Simulation summary

At the MACE-MPA-0 (machine-learned potential) level, Li7TaO6 (R3) (+1% biaxial strain in the (0001) plane) shows an energy relative to the unstrained cell of 1.043 meV/atom and a mean in-plane stress, positive in tension of 1.718 GPa.
At the PET-MAD-S 1.6 (machine-learned potential) level, Hf<sub>2</sub>ZrAl (Pmm2, orthorhombic) (-1.6% equibiaxial strain in (010)) shows an energy relative to the unstrained cell of 6.674 meV/atom and a mean in-plane stress, positive in tension of -3.264 GPa.